| Compound | Space group | Case | Method | Remark | Defect formation enthalpy ΔHf [eV] |
|---|---|---|---|---|---|
| BaNb₅O₈ | P4/m, #83 | neutral interstitial Nb (Nbᵢ), vs. pure elements, 28 atoms/cell | r2SCAN+D3(BJ)-ATM | - | 7.66 |
| Co₃Ni₄Al₇ | Pm, #6 | neutral Co monovacancy (V_Co) (site 2 of 3), vs. pure elements, 28 atoms/cell | SOGGA | doubtful: it includes the strain energy of another functional's geometry | 1.21 |
| Li₂MgRuO₄ | P2/m, #10 | neutral interstitial Li (Liᵢ), vs. pure elements, 32 atoms/cell | MACE-MPA-0 (machine-learned potential) | doubtful | -0.76 |
| TiNi5Cu2 | I4/mmm | neutral Ni vacancy (next to 8 Ni and 4 Ti), 32-atom cell, from the pure elements | PET-OMat-S (machine-learned potential) | - | 1.76 |
| Ta₄SiC₂ | Cmcm, #63 | neutral H interstitial (Hᵢ), vs. pure elements, 42 atoms/cell | r2SCAN-L | doubtful: it includes the strain energy of another functional's geometry | 0.41 |
| PdNiZn₅ | P4/mmm, #123 | neutral interstitial Zn (Znᵢ), vs. pure elements, 28 atoms/cell | PBEsol | - | -0.65 |
| RbMnCl2Br | I4/mcm | neutral Rb vacancy, 40-atom cell, from the pure elements | PBEsol | - | 4.05 |
| Ba₂OsHO₆ | Cm, #8 | neutral O monovacancy (V_O) (site 1 of 5), vs. pure elements, 30 atoms/cell | MACE-MPA-0 (machine-learned potential) | not the ground state | 3.39 |
| Ti₄SnTe₈ | I4̄m2, #119 | neutral Te monovacancy (V_Te) (3-fold site), vs. pure elements, 26 atoms/cell | r2SCAN | - | 2.99 |
| Ti₃TaRu₄ | P4/mmm, #123 | neutral Ta antisite on the Ti site (Ta_Ti) (8-fold site), vs. pure elements, 32 atoms/cell | r2SCAN | - | 0.92 |
| NiTeO₂ | P1, #1 | neutral Ni monovacancy (V_Ni) (site 4 of 4), vs. pure elements, 32 atoms/cell | rMS-RPBEl | doubtful: it includes the strain energy of another functional's geometry | 0.42 |
| BaCaSbBr | R3̄m, #166 | neutral Ca monovacancy (V_Ca), vs. pure elements, 32 atoms/cell | HSE06 | doubtful: it includes the strain energy of another functional's geometry | 4.28 |